Simulation summary

DFT-r2SCAN predicts that a (100)-oriented surface of NiHfAs2 (P4/nmm) (3.8 Å film) has a DOS within ~0.2 eV of EF of 0.663 states/eV per atom.
HISS gives the (100) surface of Au3Ag5 (I-4m2) (8.1 Å film) a DOS within ~0.2 eV of EF of 0.266 states/eV per atom.
WC predicts that a (101)-oriented surface of RhCo (P4/mmm) (10.5 Å film) has a DOS within ~0.2 eV of EF of 1.653 states/eV per atom, a DOS spin polarization near EF of -15.73 % and a largest atomic spin magnetic moment of 1.917 μ_B.
rev-vdW-DF2 predicts that a sheet of WVS4 (Cm) (1 layer) has a DOS within ~0.2 eV of EF of 0.531 states/eV per atom.
DFT-HSE06 gives a (010)-oriented surface of V4Rh (C2/m) (8.3 Å film) a DOS within ~0.2 eV of EF of 0.749 states/eV per atom.
r2SCAN+SOC predicts that the (100) surface of Ti5In2Sb (I4/mmm) (10.4 Å film) has a DOS within ~0.2 eV of EF of 0.913 states/eV per atom.
mBEEF gives LaSc2Ni (P4/mmm) a DOS within ~0.2 eV of EF of 1.133 states/eV per atom and a Fermi-surface average of vF of 3.242 10⁵ m/s.
DFT-r2SCAN gives a (11-20)-oriented surface of BaRhAg2In4 (R-3m) (11.5 Å film) (remark: doubtful) a DOS within ~0.2 eV of EF of 0.390 states/eV per atom.
HSE12s predicts that a (111)-oriented surface of Sc2Ir6B (Fm-3m) (13.8 Å film) has a DOS within ~0.2 eV of EF of 0.547 states/eV per atom.
r2SCAN+SOC gives IrRhZnSn (F-43m) a DOS within ~0.2 eV of EF of 0.507 states/eV per atom and a Fermi-surface average of vF of 3.948 10⁵ m/s.
DFT-PBEsol predicts that Ru2Ir2CuAl3 (R-3m) has a DOS within ~0.2 eV of EF of 0.675 states/eV per atom.
HISS predicts that a (010)-oriented surface of HfSb2 (Pnnm) (11.2 Å film) (remark: doubtful) has a DOS within ~0.2 eV of EF of 0.267 states/eV per atom.
DFT-r2SCAN predicts that a (001)-oriented surface of Al5S8 (F-43m) (9.8 Å film) has a DOS within ~0.2 eV of EF of 0.265 states/eV per atom.
DFT (LDA) predicts that the (11-20) surface of Sc4Pt2AuAg (R-3m) (11.7 Å film) has a DOS within ~0.2 eV of EF of 0.764 states/eV per atom.
DFT-r2SCAN predicts that a (110)-oriented surface of Zr4Al (I4/m) (14.9 Å film) has a DOS within ~0.2 eV of EF of 1.274 states/eV per atom.
DFT-PBEsol gives the (100) surface of WMoC2 (Imm2) (7.2 Å film) (remark: doubtful) a DOS within ~0.2 eV of EF of 0.399 states/eV per atom.
OFR2 predicts that a (100)-oriented surface of CoSn4 (P4/nbm) (12.4 Å film) (remark: doubtful) has a DOS within ~0.2 eV of EF of 0.521 states/eV per atom.
DFT-r2SCAN predicts that a (111) film of Pd6Zn2B (about 9 Å thick (on the ordered crystal's own axes), with Rh for the outermost Pd) has a DOS within ~0.2 eV of EF of 0.897 states/eV per atom.
optPBE-vdW predicts that a sheet of Hf2Ti2Se5Te3 (Pm) (3 layers) has a DOS within ~0.2 eV of EF of 0.315 states/eV per atom.
DFT (LDA) gives a (001)-oriented surface of Pt5PdCu6 (P2/m) (13.0 Å film) a DOS within ~0.2 eV of EF of 0.952 states/eV per atom.
DFT (LDA) gives a (010)-oriented surface of Sn5Se6 (C2/m) (12.3 Å film) a DOS within ~0.2 eV of EF of 0.268 states/eV per atom.
DFT-PBEsol predicts that a (10-10)-oriented surface of FeCoNi2 (P-3m1) (4.3 Å film) has a DOS within ~0.2 eV of EF of 1.231 states/eV per atom, a DOS spin polarization near EF of -71.06 % and a largest atomic spin magnetic moment of 2.742 μ_B.
DFT-HSE06 gives a (100)-oriented surface of Nb6VPd (I4/mmm) (4.6 Å film) (remark: doubtful) a DOS within ~0.2 eV of EF of 0.946 states/eV per atom.
DFT-r2SCAN predicts that a (110)-oriented surface of Fe4Co3PtNi2 (P4mm) (4.0 Å film) has a DOS within ~0.2 eV of EF of 0.471 states/eV per atom, a DOS spin polarization near EF of -43.81 % and a largest atomic spin magnetic moment of 3.270 μ_B.